Calculated properties

methylated amorphous SiO2 with 2.8 Si-CH3/nm² and 1.4 OH/nm² (model of SiOCH), reaction [C2H3O2]* + RuCpEt(CO)2 → [C2H3O2]Ru(C5H5)Et(CO)* + CO (RuCpEt(CO)2 = dicarbonyl(cyclopentadienyl)(ethyl)ruthenium) at a full inhibitor layer of acetic acid (bound by AcOH + OH* → C2H3O2* + H2O; 0.7 per nm²), 1.45 nm² slab cell, gas phase at 10 Pa | transition-state theory on HSE06-D3(BJ)//r2SCAN+rVV10 (remark: not checked against measurements; an unconfirmed saddle; one patch of a glass that a learned potential made; the slab may have a lower form; with estimated vibrations) | log10 of the net rate per site in s⁻¹ at 150 °C, ignoring competing reactions: -24.4 | log10 of the net rate per site in s⁻¹ at 250 °C, ignoring competing reactions: -20.1 | log10 of the net rate per site in s⁻¹ at 350 °C, ignoring competing reactions: -17.1
amorphous Si3N4 surface with 4.3 NH2 nm⁻² and 4.3 NH nm⁻², reaction [C4H10O3Si]H* + MoO2Cl2 → [C4H10O3Si]MoO2Cl* + HCl at a full inhibitor layer of butyltrihydroxysilane (bound by Si(nBu)(OH)3 + NH2* → SiC4H11O3* + NH3; 3.4 per nm²), less one molecule per cell,, 1.16 nm² slab cell, gas phase at 10 Pa | transition-state theory on optB88-vdW//r2SCAN+rVV10 (remark: not checked against measurements; its edge-sharing tetrahedra may be unusually reactive; one patch of a glass that a learned potential made; the reference layer relaxed to a lower form; the slab has a lower form; with estimated vibrations) | log10 of the net rate per site in s⁻¹ at 250 °C, ignoring competing reactions: 1.5 | log10 of the net rate per site in s⁻¹ at 400 °C, ignoring competing reactions: 1.0 | log10 of the net rate per site in s⁻¹ at 550 °C, ignoring competing reactions: 0.6